First-principles data

With SOGGA11, we obtain for hexagonal AgCa2LiP2 (P-6m2) (remark: doubtful) a static εr of 32.7. Calculations on orthorhombic tantala (Cmmm) (initial space group Cmmm) with DFT (PBEsol) yield a static εr of 112.6. When Ta2O5 (amorphous) is measured, the static permittivity is 25. Calculations on triclinic Mo2SnHfO10 (P-1) with DFT (PBEsol) yield a static εr of 10.2. With DFT (PBEsol), we obtain for trigonal potassium hexafluorogermanate ((0001) plane strained biaxially by -1.2%) a static εr of 7.0.